Computed values

| Formula | Space group | Method | Atomic volume [Å^3/atom] |
|---|---|---|---|
| Ga2Sr3O6 | I4/mmm | DFT-HSE06 | 13.6 |